Compound & Symmetry & Case & Method & Result \\
\hline
tetragonal K2TaNbO6 & P4/mmm, No. 123 & - & r²SCAN & E − E(Cm) 3.60 meV atom⁻¹ \\
trigonal Ga2Al4P5As & P3m1, No. 156 & -1.5% biaxial strain in the (0001) plane & HSE06 & lattice parameter a 3.831 Å; c-axis lattice parameter 19.19 Å; mass per unit volume 3.249 g/cm3; average distance from each atom to its closest neighbor 2.357 Å; shortest Al–X distance (X in the first shell) 2.352 Å; longest center-to-vertex distance in the Al coordination polyhedron 2.390 Å \\
TaNb2Mo2W6 & Cm & - & HSE03 & theoretical E_g 0.0 eV \\
trigonal MgHg5Te6 & P3m1, No. 156 & - & M06-SX & theoretical minimum direct band gap 0.411 eV \\
tetragonal Pt5CuP & P4/mmm, No. 123 & +2.4% uniaxial strain along [100] & LDA & density of states N(E) averaged over approximately E_F ± 0.2 eV 0.774 states/eV per atom; energy difference ΔE with respect to the unstrained lattice 4.034 meV atom⁻¹; σ_uniaxial (tensile > 0) 3.925 GPa \\
monoclinic C7H8N4O & P21, No. 4 & - & rVV10 & hole effective mass (harmonic mean over directions) 2.743 mₑ; G_Hill 4.91 GPa; E_VRH 13.19 GPa; Hill-averaged Poisson ratio 0.342 \\
Zr2AuAl3 & R-3m & - & SOGGA11 & volume 18 Å^3/atom \\
monoclinic KLiZn3O4 & Cm, No. 8 & +1.5% biaxial strain in the (001) plane, other dimensions held & HSE06 & theoretical E_g 3.3 eV \\